[HSE06 on r2SCAN geometries] melt-quenched amorphous InGaZnO4 (quench rate 3 K/ps), H atom (neighbours Zn at 1.67 Å (which has 4 O), Zn at 1.71 Å (3 O); nearest O at 2.26 and 2.35 Å) with the most spin in its sphere at interstitial H (charge 0; as H on metal; nearest metals Zn at 1.7 Å, Zn at 1.7 Å, Ga at 2.8 Å, In at 3.1 Å and In at 3.2 Å) (remark: a learned potential made the glass; the structure isn't a minimum in HSE06; this form is never the stable one in HSE06): A_iso(¹H) = 767 MHz, ¹H HFCC (smallest-magnitude principal component) = 764 MHz, ¹H A-tensor principal value (middle by absolute value) = 766 MHz, largest-magnitude principal value of the ¹H hyperfine tensor = 772 MHz